First-principles data

Calculations on BaBeSe₂ (P3m1) with DFT-PBEsol (remark: without LO-TO splitting) yield an ω_max(Γ) of 498 cm-1.
With MACE-MPA-0 (machine-learned potential), we obtain for CSiO₄ (P2₁) (remark: without LO-TO splitting) an ω_max(Γ) of 1208 cm-1.
Calculations on ordered Na₀.₈Li₀.₂H (I4/mmm) with DFT-r2SCAN (remark: without LO-TO splitting) yield an ω_max(Γ) of 1128 cm-1.
Calculations on 1T-SnSe2 (P-3m1) (+3% biaxial strain in the (0001) plane) with PBE+D3(BJ) (remark: without LO-TO splitting) yield an ω_max(Γ) of 224 cm-1.
With DFT-PBE, we obtain for YAl2N3 (P-3m1) (remark: without LO-TO splitting) an ω_max(Γ) of 699 cm-1.
With PET-MAD-S 1.6 (machine-learned potential), we obtain for MoCSi (I4mm) (remark: without LO-TO splitting) an ω_max(Γ) of 573 cm-1.
With PET-OMat-S (machine-learned potential), we obtain for CsCl-type AgLa (Pm-3m) (remark: without LO-TO splitting) an ω_max(Γ) of 95 cm-1.
Calculations on YScN₂ (I4₁/amd) with DFT (LDA) (remark: without LO-TO splitting) yield an ω_max(Γ) of 493 cm-1.
Calculations on Co3PbN (Pm-3m) with PET-OMat-S (machine-learned potential) (remark: without LO-TO splitting) yield an ω_max(Γ) of 470 cm-1.
Calculations on ordered KCl₀.₅Br₀.₅ (R3̄m) (+1.5% uniaxial strain parallel to [112̄0]) with vdW-DF-cx (remark: without LO-TO splitting) yield an ω_max(Γ) of 149 cm-1.
With PET-MAD-S 1.6 (machine-learned potential), we obtain for MgCdHgTe₃ (P3m1) (remark: without LO-TO splitting) an ω_max(Γ) of 262 cm-1.
With DFT-PBE, we obtain for ordered Na₀.₂₅Li₀.₇₅H (Pmmm) (+1.5% (100) biaxial strain, out-of-plane dimension fixed) (remark: without LO-TO splitting) an ω_max(Γ) of 1080 cm-1.
With MACE-MPA-0 (machine-learned potential), we obtain for La₂TiFeO₆ (R3̄) (remark: without LO-TO splitting) an ω_max(Γ) of 623 cm-1.
Calculations on Cr₃SiP (P4̄2₁m) with MACE-MPA-0 (machine-learned potential) (remark: without LO-TO splitting) yield an ω_max(Γ) of 405 cm-1.
With PET-OMat-S (machine-learned potential), we obtain for In₂GaP₃ (I4̄m2) (remark: without LO-TO splitting) an ω_max(Γ) of 333 cm-1.
Calculations on Cd₂SbCl (R3m) with PET-OMat-S (machine-learned potential) (remark: without LO-TO splitting) yield an ω_max(Γ) of 168 cm-1.